Calculated properties

bare Si(100) p(2x2) slab with tilted dimers, one impact of a neutral 25 eV F atom, incident along the normal, on a line that passes 1.79 Å from Si at the top and 0.84 Å from Si 1.4 Å below the top, slab at 0 K, depths below the host's highest atom, negative above it by r2SCAN molecular dynamics (remark: one trajectory, not a mean) -> slab KE at t = 22.6 fs 2.89 eV, slab KE at t = 24 fs 5.64 eV, slab KE at t = 62.9 fs 10.59 eV, slab KE at t = 183.7 fs 7.58 eV, slab KE at t = 401.8 fs 7.59 eV, slab KE at t = 560.2 fs 7.14 eV
Ru in Fm-3m, under a constant hydrostatic tension of 2 GPa, in tension along [111], other stresses relaxed, stress and strain counted from the hydrostatic state by DFT (r2SCAN) -> separation of the neighboring ruthenium atoms pulled apart most under tensile loading to 0% strain 2.682 Å, separation of the neighboring ruthenium atoms pulled apart most under tensile loading to 1% strain 2.698 Å, separation of the neighboring ruthenium atoms pulled apart most under tensile loading to 2.5% strain 2.723 Å
vitreous WO3, reaction W-O + H2S → W-SH + H-O of one molecule with one W-O bond, lowest found in a search over such bonds by PBE0-D3(BJ) on r2SCAN+rVV10 geometries (remark: barely checked against measurements; a learned potential made the glass; its cells are open ones, with large voids; probably about 0.2 eV too low, to judge by coupled cluster on molecules; the search is unsure in glasses with a metal; the attacked bond doesn't fully break) -> ΔE‡ (relative to the separated gas molecule and glass) -0.17 eV
gaseous BCl3(NHMe2), name: trichloro(dimethylamine)boron by G0W0@ωB97X-D3(BJ)//ωB97X-D3(BJ) (remark: not checked against measurements) -> binding energy of occupied level 14 counted down from the HOMO, degenerate levels counted once 23.0 eV, binding energy of occupied level 15 counted down from the HOMO, degenerate levels counted once 24.3 eV, binding energy of occupied level 16 counted down from the HOMO, degenerate levels counted once 24.4 eV, binding energy of occupied level 17 counted down from the HOMO, degenerate levels counted once 24.4 eV, binding energy of occupied level 18 counted down from the HOMO, degenerate levels counted once 25.5 eV, binding energy of occupied level 19 counted down from the HOMO, degenerate levels counted once 30.9 eV